HSE06 predicts that AcLuS3 (space group Pnma) has a theoretical VBM–CBM gap of 1.5 eV.

PBE predicts that La2EuRh2Te2 (space group R-3m) has a theoretical density of 7.20 g/cm^3, an energy relative to competing phases of 13 meV/atom, a cohesion energy of 5.03 eV/atom and a N(EF) of 0.31 per eV per atom.

r2SCAN+U gives TiFe3O6 (space group P1) a formation enthalpy of -2.1 eV/atom.

r2SCAN+rVV10 predicts that MoK2Br5 (space group P4/mmm) has a formation enthalpy of -1.3 eV/atom.

r²SCAN gives GaAgTl2F6 (space group R-3m) a formation enthalpy of -2.2 eV/atom.

r²SCAN predicts that BaSrZr2O3N2 (space group P4/nmm) has a cell volume per atom of 16 Å3/atom.

HSE06 gives AuAsTe (space group P2_12_12_1) a theoretical minimum direct energy gap of 0.96 eV.

r²SCAN predicts that Cu3Ti2O6 (space group C2/m) has a formation enthalpy of -2.1 eV/atom.

r²SCAN predicts that Mg2Ca3B14 (space group I4/mmm) (spin polarization neglected) has a formation enthalpy of -0.3 eV/atom.

optB86b-vdW gives RhO2H (space group Pmn2_1) a formation enthalpy of -1.0 eV/atom.

r²SCAN gives K2Se2S (space group Cmc21) (no spin) a cell volume per atom of 30 Å3/atom.

r²SCAN predicts that Ni20B6As3 (space group Fm-3m) has a theoretical VBM–CBM gap of 0.0 eV.

r2SCAN fit to orders, Monte Carlo gives KCr5Se8 (space group C2/m) a TC (energy-mapping method) of 152 K.

r²SCAN predicts that ordered Cs1.5K0.5S (space group Imm2) has a theoretical density of 2.31 g/cm^3, an energy relative to competing phases of 168 meV/atom and a cohesion energy of 2.55 eV/atom.

r²SCAN gives AgSiBO4 (space group I-4) a theoretical minimum direct energy gap of 3.44 eV.

r²SCAN gives Yb2Au (space group Pnma) a formation enthalpy of -0.7 eV/atom.

r2SCAN+rVV10 gives SnKP (space group R-3m) a formation enthalpy of -0.5 eV/atom.

r2SCAN+rVV10 gives CuAgF6 (space group R-3) a formation enthalpy of -1.4 eV/atom.

HSE06 gives reidite (ZrSiO4) (space group I4_1/a) a total magnetic moment per atom of 0.0 μB per atom.

r²SCAN predicts that Cr2O5·H2O (space group P1) has a total magnetic moment per atom of 0.0 μB per atom.

r²SCAN predicts that Nb2LaRb2O7 (space group Cmcm) has a formation enthalpy of -2.9 eV/atom.

HSE06 predicts that LiNdGeO4 (space group Pbcn) has a theoretical density of 5.82 g/cm^3 and an energy relative to competing phases of -5 meV/atom.

PBEsol against the same mixture gives MgCl2O8 (space group I-4m2) (compare: mixture) a ΔE vs. competing-phase mixture (PBEsol) of 47 meV/atom.

r2SCAN+U predicts that RbCoO2 (space group C222) has a cell volume per atom of 18 Å3/atom.